## HfRuCuSi$_{2}$ (I-4m2, #119)
r²SCAN+rVV10 results
volume: 14.4 A^3/atom

## Hg4Se3S (P-43m)
DFT (LDA) results
calculated band gap: 0.00 eV

## SnB2TiS6 (R-3), +0.5% biaxial strain in the (0001) plane
DFT (PBEsol) results
remark: without LO-TO splitting
maximum zone-center phonon frequency (no LO-TO splitting): 809 cm-1

## La3ZnCdSn2 (Imm2)
DFT (r2SCAN) results
remark: doubtful: the cell and its end members may not have kept one structure
La$_{3}$Zn$_{2}$Sn$_{2}$–La$_{3}$Cd$_{2}$Sn$_{2}$ mixing energy (Immm endmembers as reference): 2.223 meV per atom

## Ti$_{6}$Cd$_{2}$Cu (Fmmm, #69)
MACE-MPA-0 (machine-learned potential) results
formation energy per atom: -0.05 eV per atom

## Sr$_{6}$SiGeO$_{2}$ (Imm2, #44), pressurized to 1.5 GPa
DFT (r2SCAN) results
length of lattice vector a: 7.045 angstrom
length of lattice vector b: 9.986 angstrom
c-axis length: 7.092 angstrom
density ρ: 4.383 g/cc
mean nearest-neighbor separation: 2.647 angstrom
minimum distance from Ge to its nearest neighbors: 3.147 angstrom

## Ga5P4Sb (Imm2), +0.5% biaxial strain in the (100) plane
hybrid DFT (HSE06) results
volume: 22.0 A^3/atom

## RuIrGa$_{2}$ (Fm-3m, #225)
DFT (PBEsol) results
density ρ: 13.29 g/cc
mean nearest-neighbor separation: 2.599 angstrom
length of lattice vector a: 6.002 angstrom
average Ru-site bond length (8 nearest neighbors): 2.599 angstrom